DFT results

bare AlN (10-10) substrate, S atom (bonded to H and C, and to Al of the surface) of intact adsorbed EtSH, at a coverage of 1.08/nm² | r2SCAN+rVV10 (remark: at best metastable, as a reacted form is lower) | bond length S-H: 1.35 Å | bond length S-C: 1.84 Å | bond length S-Al (to the surface): 2.43 Å | height above the adsorbate-free surface's top heavy atom: 2.2 Å
pristine (001) facet of m-HfO2, S atom (in SH; bonded to H, and to Hf of the surface; accepting an H bond from O) of reacted H2S (split into SH (on Hf) and H (on O)), at a coverage of 0.95/nm² | r2SCAN+rVV10 (remark: the surface is metastable, as it has a lower form; other products may be lower) | bond length S-H: 1.35 Å | bond length S-Hf (to the surface): 2.51 Å | hydrogen-bond length from H to its acceptor (accepted from O): 2.47 Å | height above the adsorbate-free surface's top heavy atom: 1.0 Å
non-crystalline Al2O3 carrying 7.2 fluorine atoms per nm² of surface, S atom (bonded to H and C, and to Al of the surface) of intact adsorbed EtSH, at a coverage of 0.90/nm² | r2SCAN+rVV10 (remark: one small patch, and a learned potential made the glass; the surface is metastable, as it has a lower form; a bond of the surface opens) | bond length S-H: 1.35 Å | bond length S-C: 1.83 Å | bond length S-Al (to the surface): 2.44 Å | height above the adsorbate-free surface's top heavy atom: 0.6 Å
α-cristobalite SiO2(101) with 4.9 single silanols per nm², S atom (in a molecule with no bond to the surface; bonded to H and C; accepting an H bond from O) of intact adsorbed HexSH, coverage 0.61 per nm² | r2SCAN+rVV10 | bond length S-H: 1.34 Å | bond length S-C: 1.83 Å | hydrogen-bond length from H to its acceptor (accepted from O): 2.22 Å | height above the adsorbate-free surface's top heavy atom: 2.0 Å
Ir(111) with one fcc-bound O atom per four top-layer Ir atoms (2×2 periodicity), S atom (bonded to H and C, and to Ir of the surface) of intact adsorbed MeSH, at a coverage of 0.98/nm² | r2SCAN+rVV10 | bond length S-H: 1.35 Å | bond length S-C: 1.81 Å | bond length S-Ir (to the surface): 2.32 Å | height above the adsorbate-free surface's top heavy atom: 1.2 Å
bare Cu(111), S atom (bonded to H and C, and to Cu of the surface) of intact adsorbed EtSH, coverage 1.14 per nm² | r2SCAN+rVV10 | bond length S-H: 1.35 Å | bond length S-C: 1.84 Å | bond length S-Cu (to the surface): 2.32 Å | height above the adsorbate-free surface's top heavy atom: 2.4 Å
bare NiAl (110) substrate, S atom (bonded to 2 H, and to Ni of the surface) of intact adsorbed H2S, at a coverage of 1.08/nm² | r2SCAN+rVV10 | bond length S-H: 1.35 Å | bond length S-Ni (to the surface): 2.26 Å | height above the adsorbate-free surface's top heavy atom: 2.3 Å
clean Ge(100)-p(2×2) surface with asymmetric dimers, S atom (bonded to H and C, and to Ge of the surface) of intact adsorbed EtSH, at a coverage of 0.78/nm² | r2SCAN+rVV10 | bond length S-H: 1.36 Å | bond length S-C: 1.82 Å | bond length S-Ge (to the surface): 2.45 Å | height above the adsorbate-free surface's top heavy atom: 1.7 Å